Calculated properties

According to r2SCAN+rVV10, monoclinic CaCo₂Si₄O₁₂ (C2, monoclinic) has a net magnetization of 0.42 μ_B/atom.
At the r2SCAN+rVV10 level, PbCdS2 (P-6m2) shows an atomic volume of 31.2 Å3/atom.